## zinc blende GaAs (F-43m), Sn-for-Ga substitution paired with a vacant As site, net spin moment: 0 μB for charge +2, 1 μB for charge +1
DD-r²SCAN results
remark: one charge is never the lowest (negative U); such values missed their lab check
E$_{em}$ for electron capture at q = +2 (vertical, if radiative): 0.20 eV
vertical photoionization energy for electron emission from charge state +1: 1.03 eV
E$_{em}$^vert (h⁺ capture, initial q = +1): 0.32 eV
vertical excitation energy from the VBM to the defect level, initial charge state +2: 1.15 eV

## HfZrO4 (Pc), Mg on Hf's site next to interstitial H, net spin 1 μB at charge +2 and 0 μB at charge +1, in a metastable form at charge +1
HSE06 results
remark: such energies were too low in their lab check
E$_{em}$ for electron capture at q = +2 (vertical, if radiative): 3.69 eV

## alpha-Al2O3 (R-3c), interstitial Mo, net spin 1 μB at charge -1 and 0 μB at charge -2
r2SCAN results
remark: one charge is never the lowest (negative U); such energies were too low in their lab check
E$_{em}$ for electron capture at q = -1 (vertical, if radiative): 0.10 eV
vertical photoionization energy for electron emission from charge state -2: 2.24 eV
E$_{em}$^vert (h⁺ capture, initial q = -2): 4.91 eV
vertical excitation energy from the VBM to the defect level, initial charge state -1: 7.05 eV

## zinc blende GaP, Pd-for-Ga substitution, net spin moment: 3 μB for charge 0, 2 μB for charge -1
HSE06 results
remark: the spin is unsure; such energies were too low in their lab check
E$_{em}$ for electron capture at q = 0 (vertical, if radiative): 1.29 eV
vertical photoionization energy for electron emission from charge state -1: 1.69 eV
E$_{em}$^vert (h⁺ capture, initial q = -1): 0.57 eV
vertical excitation energy from the VBM to the defect level, initial charge state 0: 0.97 eV

## 4H-SiC, C-on-Si antisite paired with a F-for-C substitution, at the h site of Si and the k site of C, spin moment 1 μB in charge state +2 and 0 μB in charge state +1
HSE06 results
remark: may be a broken-symmetry spin state; such energies were too low in their lab check
E$_{em}$ for electron capture at q = +2 (vertical, if radiative): 0.99 eV
vertical photoionization energy for electron emission from charge state +1: 1.87 eV
E$_{em}$^vert (h⁺ capture, initial q = +1): 1.27 eV
vertical excitation energy from the VBM to the defect level, initial charge state +2: 2.15 eV

## InGaZnO$_{4}$ (P2/m), vacant In site paired with interstitial H, ordered cation arrangement, at the In site with 6 O nearest neighbours, mean distance 2.19 Å, net magnetization 2 μB in charge state +2 and 1 μB in charge state +1
HSE06 results
remark: the same atoms are lower as another defect; such energies were too low in their lab check
E$_{em}$ for electron capture at q = +2 (vertical, if radiative): 0.21 eV
vertical excitation energy from the VBM to the defect level, initial charge state +2: 2.81 eV

## hexagonal GaN, Mg-for-Ga substitution paired with a vacant Ga site, spin state with total moment 2 μB for defect charge 0 and 3 μB for defect charge -1, metastable form of the defect at charge 0
HSE06 results
remark: may be a broken-symmetry spin state; the spin is unsure; such energies were too low in their lab check
E$_{em}$ for electron capture at q = 0 (vertical, if radiative): 1.75 eV
vertical photoionization energy for electron emission from charge state -1: 2.66 eV
E$_{em}$^vert (h⁺ capture, initial q = -1): 0.55 eV
vertical excitation energy from the VBM to the defect level, initial charge state 0: 1.46 eV

## monoclinic ZrO$_{2}$ (P2$_{1}$/c), native O interstitial, net spin moment: 1 μB for charge -1, 0 μB for charge -2
DD-r²SCAN results
remark: one charge is never the lowest (negative U); such values missed their lab check
E$_{em}$ for electron capture at q = -1 (vertical, if radiative): 1.65 eV
vertical photoionization energy for electron emission from charge state -2: 5.15 eV

## wurtzite AlN, Pd-for-Al substitution, net spin moment: 1 μB for charge +2, 2 μB for charge +1
HISS results
remark: such values missed their lab check
E$_{em}$ for electron capture at q = +2 (vertical, if radiative): 5.54 eV
vertical excitation energy from the VBM to the defect level, initial charge state +2: 1.08 eV

## monoclinic HfO$_{2}$, Ba-for-Hf substitution paired with a F-for-O substitution, 3-fold Hf-coordinated O site, mean distance 2.08 Å, total magnetic moment 1 μB for q = 0 and 0 μB for q = -1
HISS results
remark: one charge is never the lowest (negative U); the host also self-traps holes; such values missed their lab check
E$_{em}$^vert (h⁺ capture, initial q = -1): 0.43 eV
vertical excitation energy from the VBM to the defect level, initial charge state 0: 3.60 eV

## beta-Ga$_{2}$O$_{3}$ (C2/m), P-for-O substitution, at the O site with 3 Ga neighbors (average distance 1.87 Å), spin moment 1 μB in the +2 charge state and 0 μB in the +1 charge state, with the +2 charge state in a metastable structure
r2SCAN results
remark: one charge is never the lowest (negative U); such energies were too low in their lab check
E$_{em}$ for electron capture at q = +2 (vertical, if radiative): 1.66 eV

## zircon-type HfSiO$_{4}$, La-for-Hf substitution, net spin moment: 1 μB for charge 0, 0 μB for charge -1
r2SCAN results
remark: less sure for a partly filled level; such energies were too low in their lab check
E$_{em}$ for electron capture at q = 0 (vertical, if radiative): 5.51 eV
vertical excitation energy from the VBM to the defect level, initial charge state 0: 0.49 eV

## rhombohedral perovskite LaAlO$_{3}$, N-for-O substitution, net spin moment: 1 μB for charge 0, 0 μB for charge -1
HSE06 results
remark: such energies were too low in their lab check
E$_{em}$ for electron capture at q = 0 (vertical, if radiative): 2.44 eV
vertical photoionization energy for electron emission from charge state -1: 4.54 eV
E$_{em}$^vert (h⁺ capture, initial q = -1): 0.93 eV
vertical excitation energy from the VBM to the defect level, initial charge state 0: 3.03 eV

## C (Fd-3m), substitutional Cd dopant, net spin moment: 2 μB for charge 0, 1 μB for charge -1
HSE06 results
remark: such energies were too low in their lab check
E$_{em}$ for electron capture at q = 0 (vertical, if radiative): 2.65 eV
vertical photoionization energy for electron emission from charge state -1: 2.89 eV
E$_{em}$^vert (h⁺ capture, initial q = -1): 2.41 eV
vertical excitation energy from the VBM to the defect level, initial charge state 0: 2.64 eV

## cubic Y$_{2}$O$_{3}$ (Ia-3), vacant Y site, 6-fold O-coordinated Y site, mean distance 2.28 Å, total magnetic moment 2 μB for q = +1 and 1 μB for q = 0
HSE06 results
remark: such energies were too low in their lab check
E$_{em}$ for electron capture at q = +1 (vertical, if radiative): 3.44 eV
vertical photoionization energy for electron emission from charge state 0: 5.65 eV

## beta-Si$_{3}$N$_{4}$ (P6$_{3}$/m), O-for-N substitution paired with a vacant N site, N sites with 3 Si ligands, mean bond length 1.73 Å, and 3 Si ligands, mean bond length 1.74 Å, net spin moment 0 μB when the charge is 0 and 1 μB when it is -1, metastable geometry at charge -1
r2SCAN results
remark: such energies were too low in their lab check
E$_{em}$ for electron capture at q = 0 (vertical, if radiative): 0.27 eV
vertical photoionization energy for electron emission from charge state -1: 2.13 eV
E$_{em}$^vert (h⁺ capture, initial q = -1): 2.86 eV
vertical excitation energy from the VBM to the defect level, initial charge state 0: 4.71 eV